r2SCAN+rVV10 gives a Ru atom (bonded to 9 C, and to Ge of the surface) of intact adsorbed RuCp2 on bare Ge(100) in the p(2×2) buckled-dimer reconstruction (θ = 0.78 nm⁻²) (remark: partly dissociated, with a bond stretched by over 18%) a length of the shortest ruthenium–carbon bond of 2.13 angstrom, a longest Ru–C bond length of 2.26 angstrom, a Ru(adsorbate)-Ge(surface) bond distance of 2.51 angstrom and a vertical distance above the highest heavy atom of the adsorbate-free surface of 2.2 angstrom.